ordered Zr₀.₅Ti₀.₅O₂ (space group P4̄2₁m, no. 113), +2% [001] uniaxial strain / PBEsol (remark: doubtful) / frequency of the lowest Γ-point optical mode (negative values denote imaginary frequencies) 58.14 cm^-1
V2AuAl (space group I4/mmm) / PBEsol / frequency of the lowest Γ-point optical mode (negative values denote imaginary frequencies) 150.7 cm^-1
Al₂Co₂NiTi (space group Amm2, no. 38) / PET-OMat-S (machine-learned potential) / frequency of the lowest Γ-point optical mode (negative values denote imaginary frequencies) 129.3 cm^-1
Ba₂Ca₂CdZn (space group Amm2, no. 38) / PET-OMat-S (machine-learned potential) / frequency of the lowest Γ-point optical mode (negative values denote imaginary frequencies) 36.51 cm^-1
Sr2PdLi (space group P4/mmm) / PBEsol / frequency of the lowest Γ-point optical mode (negative values denote imaginary frequencies) 57.18 cm^-1
Ni₅Rh₄Ru₂ (space group P1̄, no. 2) / PBEsol / frequency of the lowest Γ-point optical mode (negative values denote imaginary frequencies) 127.4 cm^-1
B₃InN₄ (space group Amm2, no. 38) / PET-OMat-S (machine-learned potential) / frequency of the lowest Γ-point optical mode (negative values denote imaginary frequencies) 68.23 cm^-1
CaTl2Bi2 (space group Cmcm) / PBEsol / frequency of the lowest Γ-point optical mode (negative values denote imaginary frequencies) 14.89 cm^-1